First-principles data

Task: estimate the r2SCAN meta-GGA result for Li3TbHo2Se6 in No. 12.
Answer: closest Li–Se contact distance 2.82 angstrom, closest Ho–Se contact distance 2.84 angstrom and closest Tb–Se contact distance 2.86 angstrom

Q: What does r²SCAN+U give for KMgNiAtO6 in No. 149?
A: The Mg NQCC (absolute value) is 5.27 MHz, the highest ν_NQR(Mg) is 1.58 MHz, the electric field gradient Vzz at Ni is -0.103 ×10²¹ V/m², the nickel electric field gradient (EFG) asymmetry parameter is 0.17, the Ni NQCC (absolute value) is 0.405 MHz and the highest ν_NQR(Ni) is 0.204 MHz.

Task: estimate the r²SCAN shifted to the HSE06 gap+SOC result for KPb2ScCl8 in P2/m.
Answer: refractive index n for 589 nm light polarised at 35° to the c axis 1.92, principal refractive index at 589 nm (36° from a) 1.97 and real part of the refractive index for E ∥ b at 589 nm 1.97

Q: What does r2SCAN meta-GGA give for Y3PdGe3 in No. 12?
A: The imaginary part of the dielectric constant due to interband transitions at 0.5 eV is 48, the imaginary part of the dielectric constant due to interband transitions at 0.75 eV is 39, the imaginary part of the dielectric constant due to interband transitions at 1 eV is 29, the imaginary part of the dielectric constant due to interband transitions at 1.25 eV is 16, the imaginary part of the dielectric constant due to interband transitions at 1.5 eV is 12 and the imaginary part of the dielectric constant due to interband transitions at 2 eV is 14.

Q: What does r²SCAN+U give for DyMn2O5 in No. 55?
A: The mh* along c is 4.3 mₑ and the hole effective mass along [100] is 4.3 mₑ.

Task: estimate the r2SCAN meta-GGA result for Sc2Co3Zn in No. 194.
Answer: ħω_p 3.16 eV, root-mean-square Fermi velocity 3.27 ×10⁵ m/s, product of electrical resistivity ρ and carrier mean free path λ 17.3 ×10⁻¹⁶ Ω m², smallest intraband plasma frequency 2.86 eV, largest intraband plasma frequency 3.71 eV and ρ × λ (best axis) 13.2 ×10⁻¹⁶ Ω m²

Task: estimate the r²SCAN+U shifted to the HSE06 gap result for Ac2AlVO6 in No. 12.
Answer: calculated optical absorption onset relative to Eg 1.98 eV, direct absorption edge (α = 10 μm⁻¹) 5.24 eV, α at 589 nm (direct transitions only) 0.00 per μm and theoretical maximum power conversion efficiency of a 0.5 μm thick solar cell from direct absorption 0.3 %

Q: What does r²SCAN+U give for AlV2F9 in P-3m1?
A: The ΔEf is -3.40 eV atom⁻¹.

Task: estimate the r²SCAN+rVV10 result for Rb2ZrCl4F2 in No. 12.
Answer: mean Rb Bader volume 26.6 Å³, mean Zr Bader volume 10.9 Å³, mean Cl Bader volume 30.8 Å³ and mean F Bader volume 17.2 Å³

Q: What does HSE06 hybrid DFT give for K2NdTmS4 in No. 10 (remark: 4f levels left out)?
A: The calculated direct band gap is 3.13 eV.

Task: estimate the r2SCAN meta-GGA result for Rb4TlZn3F12 in Im-3m.
Answer: ΔEf -2.67 eV atom⁻¹

Task: estimate the r2SCAN meta-GGA result for NbFeGa in No. 74.
Answer: Nb 4d contribution to N(EF) in states per eV per Nb atom 0.71, Fe 3d contribution to N(EF) in states per eV per Fe atom 0.71, Ga 4s contribution to N(EF) in states per eV per Ga atom 0.011 and Ga 4p contribution to N(EF) in states per eV per Ga atom 0.10

Q: What does r2SCAN meta-GGA give for lanthanum fluoride in No. 62?
A: The occupation n_5d per La atom is 0.9, the DOS-weighted average of E − E_VBM over occupied La 5d states is -1.96 eV, the occupation n_4f per La atom is 0.2, the DOS-weighted average of E − E_VBM over occupied La 4f states is -1.24 eV, the occupation n_2p per F atom is 5.5 and the DOS-weighted average of E − E_VBM over occupied F 2p states is -1.15 eV.

Q: What does r2SCAN meta-GGA give for Ag4ZnGa4 in No. 139?
A: The imaginary part of the dielectric constant due to interband transitions at 3 eV is 9.3 and the imaginary part of the dielectric constant due to interband transitions at 5 eV is 2.9.

Q: What does r2SCAN meta-GGA give for Ti3Zn in No. 59?
A: The Ti 3d contribution to N(EF) in states per eV per Ti atom is 0.72 and the Zn 3d contribution to N(EF) in states per eV per Zn atom is 0.018.

Q: What does r²SCAN+rVV10 give for CsRbSiTeS2 in C2/m?
A: The calculated bandgap is 2.37 eV.

Q: What does r2SCAN meta-GGA give for Eu2Fe2Ge2C in No. 12?
A: The Eu 5d contribution to N(EF) in states per eV per Eu atom is 0.31, the Eu 4f contribution to N(EF) in states per eV per Eu atom is 1.15, the Fe 3d contribution to N(EF) in states per eV per Fe atom is 0.82, the Ge 4s contribution to N(EF) in states per eV per Ge atom is 0.021, the Ge 4p contribution to N(EF) in states per eV per Ge atom is 0.21 and the C 2p contribution to N(EF) in states per eV per C atom is 0.13.

Task: estimate the r²SCAN+SOC result for BaAg2GeSe2S2 in No. 5.
Answer: r2SCAN band gap with spin-orbit coupling 0.77 eV

Q: What does r2SCAN meta-GGA give for YbMgPd in Pnma?
A: The free-carrier plasma energy without interband screening is 3.52 eV, the lowest unscreened intraband plasma energy over electric-field directions is 3.07 eV, the ħω of the lowest plasmon is 7.51 eV, the −ε1/ε2 at 633 nm is 0.74, the solar absorptance of an opaque sample is 32 % and the daylight transmission at 10 nm thickness is 31 %.

Q: What does r2SCAN meta-GGA give for Sr3Zn8 in No. 71?
A: The Sr 4d contribution to N(EF) in states per eV per Sr atom is 1.04 and the Zn 3d contribution to N(EF) in states per eV per Zn atom is 0.007.

Task: estimate the r2SCAN meta-GGA result for LaRh(BO3)2 in No. 148.
Answer: O NQCC (absolute value) 4.74 MHz and highest ν_NQR(O) 1.28 MHz

Task: estimate the r2SCAN meta-GGA result for La5Si2Sb in No. 140.
Answer: mean atomic volume 30.2 Å³/atom

Task: estimate the r2SCAN meta-GGA result for Mg3Ga2Sn in No. 123.
Answer: average Bader charge of Mg 1.50 e, average Bader charge of Ga -1.64 e and average Bader charge of Sn -1.24 e

Q: What does r²SCAN shifted to the HSE06 gap give for Nd(SO4)Cl in No. 14?
A: The refractive index extrapolated to infinite wavelength is 1.78, the ε∞ is 3.16, the 589 nm refractive index is 1.80, the zero-frequency electronic birefringence Δn(0) is 0.030, the birefringence value (Δn) at λ = 589 nm is 0.032 and the Abbe number (νd) is 53.

Q: What does r2SCAN meta-GGA give for HfPd9Cu2 in No. 123?
A: The Hf 5d contribution to N(EF) in states per eV per Hf atom is 0.34, the Pd 4d contribution to N(EF) in states per eV per Pd atom is 0.87 and the Cu 3d contribution to N(EF) in states per eV per Cu atom is 0.17.

Task: estimate the r2SCAN meta-GGA result for MgPtZn3 in No. 63.
Answer: ħω_p 5.97 eV, root-mean-square Fermi velocity 8.82 ×10⁵ m/s, product of electrical resistivity ρ and carrier mean free path λ 12.8 ×10⁻¹⁶ Ω m², smallest intraband plasma frequency 5.60 eV, largest intraband plasma frequency 6.34 eV and ρ × λ (best axis) 11.3 ×10⁻¹⁶ Ω m²

Q: What does r2SCAN meta-GGA give for ThFe5P3 in No. 62?
A: The mean Th Bader volume is 19.5 Å³, the mean Fe Bader volume is 11.0 Å³ and the mean P Bader volume is 16.5 Å³.

Task: estimate the r²SCAN+rVV10 result for La4AgSe2S in P2/m.
Answer: elastic stiffness C46 17.3 GPa

Q: What does r2SCAN meta-GGA give for Mn2NiRh5B2 in No. 127?
A: The mean Mn Bader volume is 10.7 Å³, the mean Ni Bader volume is 10.8 Å³, the mean Rh Bader volume is 15.4 Å³ and the mean B Bader volume is 6.6 Å³.

Task: estimate the r2SCAN meta-GGA result for Pd4Zn5Al in C2/m.
Answer: reflectance dip wavelength 410 nm and R at the reflectance dip 35 %

Task: estimate the HSE06 hybrid DFT result for Sr2LaOsO6 in No. 14.
Answer: calculated direct band gap 2.54 eV

Task: estimate the r²SCAN+U result for RbUMoO6 in Imma.
Answer: ΔEf -2.55 eV atom⁻¹